DFT results

* chalcopyrite ZGP: r2SCAN softest optical mode frequency at q = 0 (negative if unstable) 101.6 cm⁻¹
* Al2SnO5 in Cmcm: HSE06 theoretical band gap 5.1 eV
* BaHfSb2O8 in #12: PBEsol compression modulus 38 GPa
* LaScCS in #160: HSE06 me* 0.41 m_0
* BaOsAsO6 in P312: HSE06 (remark: not the ground state) total magnetic moment per atom 0.3 μB per atom
* potassium lutetium sulfide in #166: r2SCAN softest optical mode frequency at q = 0 (negative if unstable) 109.3 cm⁻¹, direction-averaged lattice contribution to the thermal conductivity at 300 K 5.134 W m-1 K-1, 300 K lattice thermal conductivity (LTC) transverse to the c axis 6.257 W m-1 K-1, c-axis lattice thermal conductivity at 300 K 2.888 W m-1 K-1, average κL at 300 K (isotopically pure) 5.162 W m-1 K-1
* CuSnAsTe in #160: r2SCAN softest optical mode frequency at q = 0 (negative if unstable) 41.17 cm⁻¹
* wurtzite BeO in P63mc: r2SCAN arithmetic mean of the Voigt and Reuss shear moduli 164.6 GPa, Young's modulus (Voigt–Reuss–Hill average) 395.6 GPa, c11 454.4 GPa, c12 122.5 GPa, c13 85.60 GPa, c33 492.7 GPa; vs observed: shear modulus 167 GPa (wurtzite), Young's modulus 310 GPa (ceramic, 98% BeO), C11 470 GPa (bromellite, 298 K), C12 126.5 GPa (bromellite, single crystal), C13 88.5 GPa (hexagonal), C33 491.6 GPa (bromellite, single crystal)
* Cs3SO4F in #215: MS2 atomic volume 23 Å³ per atom
* MoCdInF6 in #149: HSE06 highest spin moment of any atom 2.009 μB
* Y6Al2N in #225: SevenNet-l3i5 (machine-learned potential) longitudinal sound velocity vl (polycrystalline) 4.788 km/s, aggregate shear-wave velocity VS 2.041 km/s, θD^el 237.3 K
* YPbGe in #6: HSE06 atomic volume 25 Å³ per atom
* ScAuO2 in #194: PBEsol low-frequency dielectric constant 15
* NaMgIrH6 in #216: r2SCAN low-frequency dielectric constant 14
* CaRhO6Cl in P312: SevenNet-0 (machine-learned potential) atomic volume 13 Å³ per atom
* NbVF6 in I4/mmm, +1% uniaxial strain along [110]: r2SCAN total magnetic moment per atom 0.0 μB per atom